crystal; symmetry; case; functional; result
tetragonal Ru3CoAl4; No. 139; +1.5% isotropic strain within the (110) plane; DFT-r2SCAN; "electronic density of states near the Fermi level (within about 0.2 eV) 0.613 states/eV per atom; strain energy 6.622 meV per atom; avg. in-plane stress (+ = tension) 5.541 GPa"
tetragonal Lu3Ru2Pt; No. 123; -; DFT (LDA); electronic density of states near the Fermi level (within about 0.2 eV) 0.454 states/eV per atom